LiTl2Cl3 (space group Pnma)
functional: r2SCAN+rVV10
Li-site Vzz: 0.037 ×10²¹ V/m²
EFG asymmetry parameter η at the Li site: 0.78
abs(CQ) for Li: 0.036 MHz
highest NQR transition frequency for Li: 0.020 MHz

TiF4 (space group P-1)
functional: r2SCAN+rVV10
Ti-site Vzz: -1.92 ×10²¹ V/m²
EFG asymmetry parameter η at the Ti site: 0.59
abs(CQ) for Ti: 11.5 MHz
highest NQR transition frequency for Ti: 2.36 MHz

La6FeGe2S14 (space group P3)
functional: r2SCAN
Fe-site Vzz: 15.2 ×10²¹ V/m²
EFG asymmetry parameter η at the Fe site: 0.18

TaTe4I (space group P-1)
functional: r2SCAN+rVV10
Ta-site Vzz: 10.3 ×10²¹ V/m²
EFG asymmetry parameter η at the Ta site: 0.19
abs(CQ) for Ta: 787 MHz
highest NQR transition frequency for Ta: 168 MHz
I-site Vzz: -34.5 ×10²¹ V/m²
EFG asymmetry parameter η at the I site: 0.24

Sc3Rh2Al9 (space group Immm)
functional: r2SCAN
Rh-site Vzz: -5.73 ×10²¹ V/m²
EFG asymmetry parameter η at the Rh site: 0.65

LaPt2Ge2 (space group P2_1/m)
functional: r2SCAN
La-site Vzz: 2.68 ×10²¹ V/m²
EFG asymmetry parameter η at the La site: 0.33
abs(CQ) for La: 13.3 MHz
highest NQR transition frequency for La: 2.83 MHz

LaEuAu2 (space group P2_1/m)
functional: r2SCAN
La-site Vzz: 7.26 ×10²¹ V/m²
EFG asymmetry parameter η at the La site: 0.22
abs(CQ) for La: 36.2 MHz
highest NQR transition frequency for La: 7.71 MHz
Eu-site Vzz: 7.37 ×10²¹ V/m²
EFG asymmetry parameter η at the Eu site: 0.74

palmierite-type Sr3V2O8
functional: r2SCAN
V-site Vzz: -0.84 ×10²¹ V/m²
EFG asymmetry parameter η at the V site: 0.00
abs(CQ) for V: 1.05 MHz
highest NQR transition frequency for V: 0.226 MHz